Compound	Symmetry	Theory	Average distance from Br to its 2 nearest neighbors [Å]
RbCdIrBrCl5	P1	HSE	2.620